Calculated properties

[r²SCAN fit to orders, Monte Carlo] MnCoSe2 (I-42d, no. 122), transition: Curie: Curie temperature by the fit to orders = 314 K